Task: estimate the HSE result for tetragonal Rb2MgGeTe4 (I-42m) (+1.6% biaxial strain in (100), no Poisson relaxation).
Answer: calculated energy band gap 1.7 eV

Q: What does N12 give for orthorhombic SnSiO4 (Cmmm)?
A: The calculated energy band gap is 2.5 eV.

Q: What does r2SCAN0 give for tetragonal Mg2Zn3O5 (I-4m2) (1.5 GPa)?
A: The calculated energy band gap is 4.2 eV.
Measurements on Zn0.6Mg0.4O (alloy, wurtzite, P63mc) find an optical gap of 4.35 eV (film, 298 K, approximate, excitonic absorption edge, barrier layers, optical transmittance).

Q: What does TASK give for MgC2 (P42/mnm) (+0.5% biaxial strain in the (001) plane)?
A: The calculated energy band gap is 3.2 eV.